Computed values

PBEsol predicts that MgZnTiSnO6 [R3] has a formation energy of -2.29 eV per atom.
LDA predicts that Ni2ScGe2 [I4/mmm] has a density of states within about 0.2 eV of the Fermi level of 0.761 states/eV per atom.